First-principles data

MnCo (Pmma), -0.5% biaxial strain in the (001) plane / HSE06 (remark: without LO-TO splitting) / highest zone-center phonon frequency: 332 cm-1
ZnRuGa (Cmcm) / MACE-MPA-0 (machine-learned potential) / bulk modulus: 110 GPa
NaAgZnSiTe4 (I-4) / HSE06 / volume: 32 Å³/atom
Hf2TaNbSi2 (Immm) / HSE06 / density of states within about 0.4 eV of the Fermi level: 0.363 states/eV per atom
BaSrIrGa (R3m) / r²SCAN+rVV10 / formation energy: -0.4 eV/atom
HfTi2SiC4 (P3m1), +0.8% biaxial strain in the (0001) plane / PBEsol / energy relative to the unstrained cell: 1.159 meV/atom / mean in-plane stress, positive in tension: 1.796 GPa
Li2AuH5 (I4mm) / CAM-B3LYP / calculated smallest direct gap: 5.877 eV
L12 PdCu3 (Pm-3m), at 3 GPa / LDA / density of states within about 0.2 eV of the Fermi level: 0.371 states/eV per atom / mean Fermi velocity: 7.063 10⁵ m/s
ScInO3 (Pnma) / PBEsol / mean electronic relative permittivity: 4.958 / long-wavelength refractive index (mean over directions): 2.227
BaSrSb2O4Cl2 (Amm2) / HISS+SOC / calculated smallest direct gap: 4.555 eV
Rh2Cu3 (I4/mmm), 4 GPa / r2SCAN (remark: without LO-TO splitting) / highest zone-center phonon frequency: 258 cm-1
Sc2FeCuCo4C2 (I4/mmm) / PBEsol / density: 7.159 g/cm³ / mean distance to the nearest neighbour: 2.045 Å / lattice constant a: 5.319 Å / lattice constant c: 7.692 Å / mean distance from Fe to its 2 nearest neighbours: 1.886 Å / mean distance from Cu to its 2 nearest neighbours: 1.960 Å